formula & case & functional & remark & thermochemical threshold Eth(0 K) [eV] \\
\hline
dissociative attachment of a free electron to C3F3 (gas phase, products CFCCF⁻ and F) & parent molecule: trifluoropropargyl radical & B2GP-PLYP-D3(BJ)//ωB97X-D3(BJ) & not checked against measurements & 2.94 \\